Computed values

DFT-PBEsol gives Ta4C2SbAs in P-6m2 a frequency of the lowest Γ-point optical mode (negative values denote imaginary frequencies) of 72.19 cm^-1.
DFT-r2SCAN gives AlPdPt2 in #127 an electronic density of states near the Fermi level (within about 0.4 eV) of 0.588 states/eV per atom.